DFT results

According to r²SCAN+rVV10, the (100) Cs6GaSb3 surface (P2_1/m) (outermost layer Cs, subsurface Cs and Cs) has an out-of-plane displacement of outer cesium atoms (positive away from the slab centre) of -0.23 Å.
At the r²SCAN+U level, the (101) FeIn3O10Ti2 surface (P2_1) (outermost layer O, subsurface O and TiO2, from the bulk band edges) shows an E_vac − E_CBM of 4.28 eV.
At the DFT (r2SCAN) level, a random alloy of Mg0.733Pt0.267S (Fm-3m) (remark: The cell didn't keep the structure that is given, since its atoms lie 0.33 Å (rms) from their sites, so its values are those of a distorted form) shows a ΔHf of -1.18 eV per atom.
According to DFT (r2SCAN), the (100) NbPV surface (Pnma) (outermost layer P, subsurface V) has an out-of-plane displacement of outer phosphorus atoms (positive away from the slab centre) of -0.04 Å.
At the DFT (r2SCAN) level, the (101) GaTh2 surface (I4/mcm) (outermost layer Th, subsurface Ga) shows a work function φ of 3.08 eV.
According to DFT (r2SCAN), a dilute Ca solute in Cu3Ag (P4/mmm) (remark: it replaces Ag; with a chemical potential of 0.0 eV for the replaced atom) has an impurity solution energy relative to its pure element of 0.19 eV.
According to r²SCAN with HSE06 band edges, a B vacancy (V_B) in B6Ba7O18Zr (R-3) has an E(1-/3-) - E_VBM of 2.89 eV and an E_CBM - E(1-/3-) of 2.85 eV.
According to hybrid DFT (HSE06), the (010) Cr2O8SnTe surface (Cmmm) (outermost layer 2 O, subsurface Cr2SnTeO4, from the bulk band edges) has an E_vac − E_CBM of 5.23 eV.
At the hybrid DFT (HSE06) level, the (310) surface of Bi12SiO20 (I23) (ending in Bi (out of Bi2O3) over half a plane of O, 3 O, half a plane of O, O, BiO3 (out of Bi2O3) and Bi2O, from the bulk band edges) shows an IP of 5.75 eV.
According to r²SCAN+rVV10, La4P2Se (R-3m) has a distance between the nearest lanthanum and phosphorus atoms of 2.95 Å and a distance between the nearest lanthanum and selenium atoms of 3.09 Å.
At the r²SCAN+rVV10 level, Bi2Mg (P4/nmm) shows a density of states at the Fermi level with spin-orbit coupling of 0.40 per eV per atom.
According to DFT (r2SCAN), the (100) AuCaGa surface (Pnma) (outermost layer Ca, subsurface Ga) has a surface energy σ of 1.03 J/m².